Calculated properties

At the r2SCAN level, largely disordered Sr on amorphous Al2O3 with 7 O/nm² between them (remark: a learned potential made the glass) shows a metal work function after separation from the dielectric of 2.715 eV. At the r2SCAN level, the interface between crystalline Al3W and a-ZrO2 (remark: a learned potential made the glass) shows a metal work function after separation from the dielectric of 4.248 eV and a work of adhesion W_ad for rigid separation of 2.271 J/m². At the r2SCAN level, the interface between largely disordered ReZr and a-HfO2, with 4.5 O/nm² at the interface (remark: a learned potential made the glass) shows a metal work function after separation from the dielectric of 3.646 eV. According to r2SCAN, the interface between SrW and a-Al2O3 (remark: a learned potential made the glass) has a metal work function after separation from the dielectric of 2.583 eV and a work of adhesion W_ad for rigid separation of 2.343 J/m². At the r2SCAN level, the interface between CrTi and a-HfO2 (remark: a learned potential made the glass) shows a metal work function after separation from the dielectric of 3.563 eV and a work of adhesion W_ad for rigid separation of 3.685 J/m². At the r2SCAN level, the interface between crystalline Hf3MoN4 and a-HfSiO4, with 2 O/nm² at the interface (remark: a learned potential made the glass) shows a metal work function after separation from the dielectric of 4.519 eV and a work of adhesion W_ad for rigid separation of 3.114 J/m². According to r2SCAN, the interface between crystalline PtZn and a-ZrO2, with 4.5 O/nm² at the interface (remark: a learned potential made the glass) has a metal work function after separation from the dielectric of 5.599 eV and a work of adhesion W_ad for rigid separation of 3.088 J/m². At the r2SCAN level, the interface between largely disordered IrMg and a-Al2O3, with 7 O/nm² at the interface (remark: a learned potential made the glass) shows a metal work function after separation from the dielectric of 3.647 eV.